PBEsol on HSE06 geometries run on diamond cubic Si [Fd-3m, #227], Fe–Au defect pair (Fe_i–Au_Si), charge -1, spin 2, about Cs symmetry, nucleus: Si with 4 Si at 2.33 to 2.43 Å and 1 Fe at 2.41 Å, 2.41 Å from the atom with the most spin, mean of 2 alike (remark: the ground state is unsure; another electronic state than HSE06's; not a gapped ground state in this method; the isotropic part lacks core polarization) finished: isotropic hyperfine interaction with the ²⁹Si nucleus = 1.14 MHz, anisotropic ²⁹Si hyperfine constant b (A∥ = a + 2b) = 1.43 MHz